Relaxed structures from a DFT study of Mg on Al's site at the Sb core of the 30° Shockley partial in AlSb (F-43m)

They can include metastable forms and reference structures, such as a clean host or a free molecule. Learned potentials proposed many of the starting structures, and made any amorphous part.

The defect in the dipole's cell (Al287MgSb288, charge -3), relaxed in r2SCAN:
576
Lattice="23.3494 -21.4254 1.0394 22.1577 21.4254 -0.9375 0 0 17.4789" pbc="T T T"
Sb 13.607 10.239 -0.394
Al 16.146 11.122 -0.258
Al 31.299 11.155 -0.327
Sb 18.729 6.678 -0.207
Sb 26.313 6.675 -0.177
Al 21.254 7.561 -0.174
Al 28.826 7.565 -0.236
Sb 21.23 10.237 -0.188
Sb 28.794 10.234 -0.239
Al 23.754 11.127 -0.182
Sb 16.178 13.808 -0.232
Al 18.716 14.694 -0.154
Al 26.279 14.696 -0.172
Sb 23.879 3.107 -0.09
Al 18.807 4.002 -0.142
Al 26.387 4.003 -0.116
Sb 23.758 13.8 -0.142
Sb 18.78 17.371 -0.061
Sb 26.303 17.366 -0.085
Al 16.559 0.443 0.04
Al 24.016 0.435 0.035
Al 21.318 18.28 -0.033
Sb 14.111 -0.516 0.124
Al 14.146 -3.186 0.285
Al 29.268 -3.117 0.255
Sb 31.907 -7.551 0.42
Sb 34.461 -3.905 0.417
Al 11.691 -6.851 0.488
Al 34.442 -6.612 0.525
Sb 11.705 -4.228 0.508
Sb 9.14 -7.62 0.651
Al 6.657 -3.145 0.794
Al 37.022 -3.062 0.911
Sb 6.7 -0.47 1.005
Al 4.252 0.471 1.06
Sb 44.856 -0.464 1.167
Al 42.37 0.449 1.232
Sb 4.568 3.136 1.31
Sb 37.185 -0.401 1.365
Al 7.143 3.969 1.428
Sb 7.249 6.668 1.511
Al 37.575 4.083 1.617
Sb 37.62 6.744 1.655
Al 9.803 7.56 1.727
Sb 12.46 3.048 1.812
Sb 35.068 3.263 1.811
Al 32.586 7.626 1.805
Sb 32.572 10.281 1.831
Al 12.34 11.17 1.765
Al 14.949 3.972 1.942
Sb 14.903 6.666 1.88
Sb 30.094 6.683 1.941
Sb 17.428 10.241 1.938
Al 30.157 4.008 2.007
Sb 22.53 6.675 2.019
Al 17.431 7.557 1.963
Al 25.048 7.564 2.009
Sb 25.017 10.236 1.999
Al 19.958 11.126 1.995
Al 27.535 11.127 1.955
Sb 19.975 13.804 2.034
Sb 27.531 13.794 1.994
Sb 10.424 -0.663 2.148
Sb 32.736 -0.449 2.122
Sb 20.088 3.115 2.07
Sb 27.653 3.11 2.073
Al 22.601 4.001 2.083
Al 22.503 14.699 2.053
Sb 22.55 17.373 2.145
Al 25.075 18.284 2.124
Sb 25.304 -0.459 2.224
Al 12.838 0.448 2.248
Al 20.269 0.446 2.226
Al 27.811 0.438 2.185
Sb 17.785 -0.457 2.254
Sb 20.387 -18.296 2.397
Al 22.91 -17.392 2.363
Sb 22.991 -14.715 2.443
Al 22.993 -6.69 2.449
Sb 22.932 -4.016 2.376
Al 17.89 -3.128 2.388
Al 25.451 -3.131 2.382
Al 17.975 -13.805 2.504
Al 25.525 -13.829 2.459
Sb 17.98 -11.136 2.531
Sb 25.549 -11.149 2.486
Al 28.087 -10.271 2.543
Al 20.497 -10.249 2.483
Sb 20.474 -7.577 2.464
Sb 28.074 -7.588 2.506
Al 15.438 -6.715 2.532
Sb 15.401 -4.049 2.475
Sb 30.561 -4.008 2.483
Al 33.088 -3.075 2.535
Al 30.605 -6.688 2.585
Al 35.05 0.724 2.62
Sb 33.157 -11.165 2.681
Al 12.951 -10.316 2.652
Sb 12.952 -7.673 2.663
Sb 35.713 -7.553 2.742
Al 10.43 -3.289 2.661
Al 7.886 -6.729 2.856
Sb 7.893 -4.073 2.938
Al 38.262 -6.7 2.982
Sb 38.318 -4.02 3.072
Al 40.881 -3.143 3.173
Sb 3.022 -0.46 3.229
Al 8.097 0.392 3.166
Al 0.548 0.458 3.294
Sb 41.133 -0.473 3.403
Al 38.641 0.401 3.506
Sb 8.406 3.017 3.556
Sb 38.794 3.103 3.752
Sb 11.074 6.667 3.912
Al 36.368 7.62 3.863
Mg 11.057 3.855 4.046
Al 33.866 4.187 4.007
Sb 33.829 6.825 3.998
Al 13.581 7.568 4.029
Sb 13.624 10.266 3.973
Al 31.311 11.152 4.038
Al 28.832 7.575 4.131
Sb 28.8 10.244 4.129
Al 16.154 11.147 4.111
Sb 16.177 13.83 4.142
Sb 16.266 3.114 4.182
Sb 31.425 3.112 4.179
Al 18.785 3.999 4.234
Sb 18.727 6.677 4.16
Sb 26.319 6.676 4.191
Al 21.251 7.561 4.196
Sb 21.231 10.237 4.181
Al 23.755 11.129 4.188
Sb 23.764 13.802 4.226
Al 18.715 14.704 4.223
Al 26.285 14.703 4.194
Al 31.517 0.416 4.332
Sb 23.878 3.11 4.278
Al 26.385 4.002 4.251
Sb 18.769 17.38 4.323
Sb 26.327 17.371 4.275
Al 21.307 18.283 4.346
Sb 21.534 -0.451 4.424
Sb 29.019 -0.457 4.415
Al 16.489 0.447 4.405
Al 24.035 0.438 4.401
Sb 24.149 -18.291 4.542
Sb 14.016 -0.468 4.493
Al 19.138 -17.399 4.6
Al 26.698 -17.398 4.564
Sb 26.785 -14.717 4.644
Al 21.734 -13.825 4.637
Sb 24.261 -7.582 4.645
Al 19.209 -6.687 4.65
Sb 19.151 -4.016 4.583
Sb 26.731 -4.025 4.592
Al 14.117 -3.138 4.639
Al 21.658 -3.123 4.552
Al 29.254 -3.12 4.634
Sb 19.213 -14.719 4.674
Al 29.342 -13.859 4.731
Sb 29.366 -11.163 4.739
Sb 21.752 -11.146 4.667
Al 24.28 -10.26 4.667
Al 16.722 -10.25 4.728
Sb 16.7 -7.584 4.716
Al 26.79 -6.701 4.676
Sb 14.214 -11.153 4.83
Sb 31.913 -7.557 4.794
Al 11.677 -6.771 4.837
Sb 11.661 -4.13 4.848
Sb 34.478 -3.906 4.783
Al 31.904 -10.258 4.855
Al 34.448 -6.615 4.893
Sb 9.148 -7.616 5.014
Al 6.685 -3.124 5.164
Al 35.108 0.723 5.235
Al 37.061 -3.098 5.262
Sb 6.798 -0.46 5.356
Al 4.328 0.455 5.398
Sb 44.802 -0.46 5.571
Al 42.31 0.447 5.643
Sb 37.419 -0.471 5.718
Sb 4.601 3.123 5.705
Al 7.2 3.916 5.764
Sb 7.266 6.63 5.869
Al 37.601 4.086 5.957
Sb 37.628 6.746 6.026
Al 9.811 7.553 6.05
Sb 35.111 3.24 6.135
Al 12.34 11.169 6.131
Sb 10.32 -0.616 6.194
Sb 14.903 6.662 6.232
Al 32.58 7.644 6.21
Sb 32.569 10.299 6.218
Sb 12.519 2.987 6.304
Al 30.147 4.017 6.344
Sb 30.089 6.692 6.311
Al 17.429 7.556 6.328
Sb 17.43 10.24 6.304
Al 27.538 11.133 6.324
Sb 20.085 3.117 6.439
Sb 27.645 3.113 6.443
Al 14.975 3.967 6.372
Sb 22.531 6.676 6.387
Al 25.05 7.565 6.376
Sb 25.02 10.238 6.367
Al 19.961 11.125 6.364
Sb 19.982 13.802 6.4
Sb 27.536 13.801 6.361
Al 22.51 14.699 6.42
Sb 32.956 -0.389 6.475
Al 22.6 4.001 6.453
Sb 22.565 17.373 6.507
Al 25.093 18.285 6.482
Sb 25.272 -0.461 6.614
Sb 17.756 -0.45 6.611
Al 20.25 0.446 6.591
Al 27.768 0.44 6.585
Al 22.901 -17.394 6.739
Al 12.704 0.362 6.687
Sb 20.373 -18.298 6.772
Sb 22.988 -14.715 6.815
Al 25.523 -13.826 6.829
Sb 20.47 -7.574 6.84
Al 22.989 -6.69 6.823
Sb 15.374 -4.023 6.836
Sb 22.925 -4.016 6.753
Sb 30.587 -3.987 6.848
Al 17.87 -3.12 6.756
Al 25.444 -3.131 6.757
Al 17.98 -13.799 6.874
Sb 17.98 -11.131 6.906
Sb 25.552 -11.145 6.855
Al 28.091 -10.265 6.909
Al 20.497 -10.246 6.856
Sb 28.085 -7.579 6.873
Al 15.424 -6.69 6.898
Al 33.119 -3.04 6.892
Al 12.94 -10.275 7.022
Sb 12.928 -7.623 7.021
Al 30.618 -6.672 6.953
Al 10.402 -3.117 7.01
Sb 33.158 -11.17 7.074
Sb 35.709 -7.554 7.117
Al 7.891 -6.713 7.219
Sb 7.912 -4.062 7.305
Al 38.255 -6.696 7.364
Sb 38.301 -4.014 7.471
Al 40.862 -3.134 7.558
Sb 3.067 -0.459 7.566
Al 8.274 0.35 7.576
Al 0.592 0.456 7.644
Sb 41.045 -0.457 7.827
Al 38.543 0.476 7.966
Sb 8.527 3.036 7.968
Sb 38.779 3.15 8.137
Al 36.364 7.623 8.23
Al 11.117 3.871 8.343
Al 33.864 4.066 8.349
Sb 11.077 6.596 8.276
Sb 13.611 10.242 8.34
Sb 33.853 6.737 8.355
Al 13.603 7.538 8.392
Al 31.301 11.177 8.409
Sb 31.389 3.14 8.536
Sb 18.73 6.681 8.529
Al 28.827 7.573 8.503
Sb 28.799 10.245 8.499
Al 16.149 11.126 8.477
Sb 16.181 13.811 8.508
Al 31.603 0.477 8.618
Sb 16.305 3.109 8.575
Al 18.811 4.004 8.619
Al 26.385 4.006 8.623
Sb 26.314 6.679 8.563
Al 21.254 7.565 8.566
Sb 21.234 10.241 8.552
Al 23.758 11.133 8.557
Sb 23.768 13.807 8.596
Al 18.72 14.696 8.587
Al 26.29 14.71 8.56
Sb 26.333 17.381 8.644
Sb 29.097 -0.448 8.748
Sb 23.875 3.11 8.651
Sb 18.787 17.373 8.681
Al 21.327 18.28 8.71
Sb 21.495 -0.451 8.803
Al 16.473 0.437 8.781
Al 24.001 0.437 8.783
Sb 24.156 -18.292 8.91
Al 26.7 -17.397 8.926
Al 21.641 -3.123 8.923
Sb 14.004 -0.487 8.886
Al 19.14 -17.394 8.978
Sb 19.214 -14.716 9.046
Sb 26.79 -14.716 9.009
Al 21.736 -13.823 9.009
Sb 21.758 -11.146 9.035
Al 24.284 -10.258 9.036
Sb 24.268 -7.58 9.012
Al 19.194 -6.683 9.022
Al 26.797 -6.696 9.041
Sb 19.13 -4.011 8.955
Sb 26.742 -4.018 8.957
Al 14.104 -3.145 9.029
Al 29.268 -3.115 8.996
Al 29.349 -13.864 9.073
Sb 29.366 -11.167 9.102
Al 16.709 -10.243 9.097
Sb 16.68 -7.574 9.086
Sb 14.195 -11.136 9.201
Al 31.898 -10.251 9.228
Sb 31.908 -7.553 9.169
Al 11.661 -6.715 9.202
Sb 11.624 -4.071 9.195
Sb 34.461 -3.908 9.159
Al 34.442 -6.615 9.266
Sb 9.143 -7.597 9.382
Al 6.693 -3.116 9.52
Al 37.021 -3.065 9.653
Sb 6.803 -0.44 9.705
Al 4.33 0.46 9.756
Sb 44.869 -0.465 9.927
Al 42.381 0.447 9.984
Sb 37.184 -0.404 10.108
Sb 4.628 3.129 10.056
Al 7.223 3.961 10.127
Sb 7.253 6.659 10.236
Al 37.573 4.083 10.356
Sb 37.62 6.744 10.395
Al 9.807 7.522 10.428
Sb 35.066 3.263 10.55
Al 32.588 7.639 10.543
Al 12.343 11.161 10.5
Sb 12.438 3.046 10.61
Sb 14.907 6.67 10.609
Sb 32.569 10.297 10.568
Sb 10.288 -0.588 10.679
Al 14.952 3.982 10.707
Al 30.159 4.014 10.744
Sb 30.096 6.691 10.679
Al 17.438 7.558 10.7
Al 25.047 7.565 10.749
Sb 17.429 10.241 10.676
Sb 25.019 10.237 10.738
Al 19.961 11.129 10.734
Al 27.536 11.133 10.693
Sb 27.532 13.801 10.73
Sb 20.091 3.112 10.821
Sb 27.656 3.114 10.81
Al 22.604 3.999 10.828
Sb 22.528 6.674 10.759
Sb 19.982 13.807 10.773
Al 22.513 14.703 10.791
Sb 32.737 -0.45 10.86
Al 27.812 0.441 10.922
Sb 22.572 17.379 10.884
Al 25.104 18.291 10.854
Sb 25.306 -0.458 10.96
Sb 17.705 -0.449 11.011
Al 12.667 0.386 11.037
Al 20.214 0.439 10.977
Sb 20.39 -18.298 11.14
Al 22.913 -17.395 11.107
Sb 22.931 -4.016 11.113
Al 17.855 -3.119 11.136
Al 25.45 -3.13 11.121
Sb 22.995 -14.717 11.184
Al 17.974 -13.803 11.243
Al 25.529 -13.829 11.196
Sb 25.55 -11.149 11.225
Al 20.497 -10.248 11.221
Sb 20.473 -7.576 11.2
Sb 28.075 -7.59 11.242
Al 22.992 -6.689 11.187
Sb 15.356 -4.023 11.225
Sb 30.562 -4.007 11.224
Sb 17.98 -11.134 11.266
Al 28.088 -10.273 11.272
Al 15.411 -6.688 11.279
Al 30.604 -6.686 11.327
Al 33.088 -3.075 11.274
Sb 33.167 -11.193 11.43
Al 12.926 -10.235 11.394
Sb 12.896 -7.568 11.405
Al 10.383 -3.101 11.384
Al 35.049 0.724 11.359
Sb 35.713 -7.561 11.483
Al 7.886 -6.717 11.588
Al 38.261 -6.705 11.722
Sb 7.905 -4.066 11.667
Sb 38.319 -4.024 11.812
Al 40.883 -3.147 11.913
Al 8.209 0.414 11.902
Sb 3.109 -0.452 11.96
Al 0.611 0.451 12.036
Sb 41.133 -0.477 12.146
Al 38.641 0.398 12.247
Sb 8.485 3.077 12.347
Sb 38.793 3.099 12.489
Al 36.363 7.632 12.591
Al 11.068 3.892 12.701
Al 33.866 4.19 12.745
Sb 11.07 6.607 12.663
Sb 33.828 6.829 12.734
Sb 13.609 10.24 12.714
Al 13.603 7.537 12.772
Al 31.313 11.158 12.777
Sb 16.259 3.103 12.929
Sb 31.425 3.114 12.916
Sb 18.722 6.672 12.902
Sb 26.321 6.678 12.93
Al 21.25 7.558 12.937
Al 28.834 7.58 12.869
Sb 21.231 10.236 12.921
Sb 28.801 10.249 12.868
Al 16.147 11.129 12.851
Al 23.756 11.13 12.927
Sb 16.172 13.817 12.882
Al 26.293 14.707 12.932
Sb 23.886 3.108 13.018
Al 18.785 3.993 12.981
Al 26.391 4.003 12.99
Sb 23.769 13.806 12.966
Al 18.713 14.697 12.961
Sb 26.34 17.381 13.02
Sb 21.53 -0.456 13.148
Al 24.033 0.436 13.133
Al 31.519 0.417 13.069
Sb 18.773 17.375 13.061
Al 21.314 18.281 13.08
Sb 29.021 -0.455 13.151
Al 16.398 0.433 13.186
Sb 24.171 -18.293 13.277
Al 19.136 -17.4 13.337
Al 26.721 -17.401 13.287
Sb 19.146 -4.019 13.312
Sb 26.733 -4.026 13.327
Al 21.654 -3.127 13.286
Sb 13.883 -0.469 13.302
Sb 19.215 -14.721 13.41
Sb 26.791 -14.719 13.381
Al 21.736 -13.825 13.374
Sb 21.754 -11.147 13.402
Al 24.28 -10.259 13.404
Sb 16.696 -7.586 13.442
Sb 24.262 -7.583 13.38
Al 19.206 -6.688 13.384
Al 26.791 -6.702 13.411
Al 14.084 -3.132 13.413
Al 29.254 -3.117 13.371
Al 29.341 -13.848 13.45
Sb 29.364 -11.157 13.471
Sb 14.206 -11.136 13.545
Al 16.72 -10.25 13.46
Sb 31.915 -7.564 13.533
Sb 34.478 -3.909 13.522
Al 31.906 -10.266 13.591
Al 11.632 -6.664 13.607
Al 34.448 -6.618 13.632
Sb 11.575 -3.986 13.618
Sb 9.137 -7.606 13.754
Al 6.71 -3.142 13.893
Al 37.06 -3.101 14
Al 35.105 0.725 13.973
Sb 6.911 -0.466 14.079
Al 4.412 0.454 14.149
Sb 44.823 -0.461 14.297
Al 42.324 0.446 14.376
Sb 4.631 3.131 14.432
Sb 37.413 -0.472 14.456
Al 7.204 3.997 14.518
Sb 7.248 6.684 14.614
Al 37.6 4.086 14.689
Sb 37.628 6.745 14.749
Al 9.804 7.532 14.821
Sb 35.11 3.241 14.873
Al 32.581 7.641 14.948
Al 12.341 11.165 14.875
Sb 12.388 3.034 14.961
Sb 14.892 6.65 14.989
Sb 30.09 6.691 15.048
Sb 17.423 10.23 15.045
Sb 32.568 10.296 14.955
Al 14.933 3.957 15.081
Al 30.149 4.016 15.083
Sb 22.531 6.673 15.127
Al 17.428 7.546 15.073
Al 25.049 7.561 15.115
Sb 25.016 10.233 15.107
Al 19.956 11.119 15.103
Al 27.534 11.123 15.065
Sb 19.979 13.798 15.139
Sb 27.524 13.79 15.107
Sb 32.954 -0.389 15.214
Sb 20.096 3.112 15.174
Sb 27.649 3.113 15.182
Al 22.609 3.999 15.19
Al 22.509 14.697 15.158
Sb 22.564 17.373 15.246
Al 25.092 18.286 15.221
Sb 17.769 -0.461 15.33
Sb 25.278 -0.464 15.344
Al 20.261 0.441 15.316
Al 27.772 0.44 15.32
Sb 20.376 -18.298 15.506
Al 22.903 -17.394 15.466
Sb 22.929 -4.02 15.484
Al 17.878 -3.131 15.491
Al 25.447 -3.134 15.492
Al 12.645 0.404 15.542
Sb 22.99 -14.716 15.551
Al 17.981 -13.803 15.607
Al 25.525 -13.824 15.564
Sb 17.982 -11.135 15.636
Sb 25.55 -11.143 15.591
Al 28.089 -10.264 15.645
Al 20.499 -10.249 15.591
Sb 20.473 -7.578 15.57
Sb 28.084 -7.579 15.61
Al 15.431 -6.714 15.633
Al 22.992 -6.692 15.558
Sb 15.385 -4.05 15.564
Sb 30.586 -3.985 15.584
Al 33.118 -3.04 15.63
Al 12.938 -10.28 15.743
Sb 12.926 -7.626 15.731
Al 30.616 -6.67 15.687
Sb 33.165 -11.187 15.804
Sb 35.709 -7.558 15.856
Al 10.388 -3.245 15.931
Al 7.88 -6.747 15.965
Al 38.255 -6.7 16.103
Sb 7.875 -4.094 16.065
Sb 38.3 -4.016 16.208
Al 40.861 -3.135 16.292
Sb 3.091 -0.456 16.295
Al 0.604 0.455 16.37
Al 8.002 0.466 16.367
Sb 10.38 -0.656 16.63
Sb 41.042 -0.456 16.554
Al 38.542 0.479 16.699
Sb 8.458 3.104 16.729
Sb 38.778 3.154 16.872
Sb 11.059 6.604 17.047
Al 36.368 7.607 16.957
Al 11.082 3.884 17.099
Al 33.863 4.063 17.089
Sb 33.853 6.732 17.093
Al 13.595 7.535 17.152
Sb 16.296 3.106 17.285
Sb 31.389 3.137 17.276
Al 31.601 0.474 17.358
Sb 21.517 -0.456 17.525
Sb 29.094 -0.449 17.487
Sb 24.15 -18.291 17.637
Al 26.688 -17.392 17.647
Al 19.141 -17.393 17.713
Sb 26.785 -14.713 17.746
Al 21.735 -13.823 17.745
Sb 19.148 -4.022 17.684
Sb 26.742 -4.019 17.696
Al 21.654 -3.127 17.657
Sb 19.213 -14.715 17.783
Al 29.338 -13.846 17.838
Sb 29.361 -11.154 17.844
Sb 21.756 -11.145 17.773
Al 16.716 -10.26 17.831
Al 24.283 -10.258 17.776
Sb 16.695 -7.593 17.815
Sb 24.267 -7.58 17.751
Al 19.205 -6.693 17.754
Al 26.797 -6.697 17.781
Sb 14.203 -11.158 17.915
Al 31.898 -10.247 17.957
